DFT results

## Mo(110), with half a layer of O in threefold hollows (2×1), C atom (bonded to 3 H and C) of intact adsorbed EtOH, coverage 0.89 per nm²
PBEsol ΔSCF on r2SCAN+rVV10 geometries results
remark: the hole is probably overscreened in this small cell
binding energy of the C 1s photoemission line (zero at the Fermi level, calibrated using one measured line): 285.75 eV

## silicon (100) surface in the 2×1 reconstruction with one hydrogen atom bonded to each dimer atom, C atom (in C2H6N; bonded to 3 H and N; one of 2 alike) of reacted Sn(NMe2)4 (split into C6H18N3Sn (on Si) and C2H6N (on Si)), adsorbed at a surface density of 0.85 × 10¹⁴ per cm²
HSE06 ΔSCF on r2SCAN+rVV10 geometries results
remark: its lab check passed, but had no case like this; other products may be lower
BE(C 1s) relative to E_vac of the surface prior to adsorption (single-line experimental calibration): 289.79 eV

## α-cristobalite SiO2 (101) with silanol number αOH = 4.9 nm⁻² (single silanols), C atom (in C2H6InO3; bonded to 3 H and In) of the adsorbed product of the step O-InMe2* + O3 → O-InMe(OOOMe)* (earlier: InMe3 binds at O-H and loses Me as CH4), adsorbed at a surface density of 0.61 × 10¹⁴ per cm²
HSE06 ΔSCF on r2SCAN+rVV10 geometries results
remark: its lab check passed, but had no case like this; the product may have lower forms
BE(C 1s) relative to E_vac of the surface prior to adsorption (single-line experimental calibration): 289.97 eV

## amorphous HfO2 with 6.7 OH per nm², C atom (bonded to H and 2 C; one of 4 alike) of intact adsorbed MgCp2, coverage 0.84 per nm²
HSE06 ΔSCF on r2SCAN+rVV10 geometries results
remark: its lab check passed, but had no case like this; one small patch, and a learned potential made the glass; partly dissociated, with a bond stretched by over 18%
BE(C 1s) relative to E_vac of the surface prior to adsorption (single-line experimental calibration): 287.77 eV

## Ru(0001)-p(2×2)-O (θ = 1/4, hcp sites), C atom (bonded to 3 H and Si; one of 2 alike) of intact adsorbed SiMe2(NMe2)2, adsorbed at a surface density of 0.99 × 10¹⁴ per cm²
RPBE ΔSCF on r2SCAN+rVV10 geometries results
remark: its lab check passed, but had no case like this; the hole is probably overscreened in this small cell; a charge-transfer final state, so the main line may lie higher
binding energy of the C 1s photoemission line (zero at the Fermi level, calibrated using one measured line): 284.95 eV

## bare Ir(111), C atom (bonded to O and Mo, and to Ir of the surface; one of 3 alike) of intact adsorbed Mo(CO)6, coverage 0.98 per nm²
RPBE ΔSCF on r2SCAN+rVV10 geometries results
remark: its lab check passed, but had no case like this; at best metastable, as a reacted form is lower
binding energy of the C 1s photoemission line (zero at the Fermi level, calibrated using one measured line): 285.78 eV

## bare α-Al2O3(0001), C atom (in C2H5; bonded to 2 H and C, and to Al of the surface) of reacted GaEt3 (split into C4H10Ga (on Al and O) and C2H5 (on Al)), coverage 0.73 per nm²
HSE06 ΔSCF on r2SCAN+rVV10 geometries results
remark: its lab check passed, but had no case like this; other products may be lower
BE(C 1s) relative to E_vac of the surface prior to adsorption (single-line experimental calibration): 288.10 eV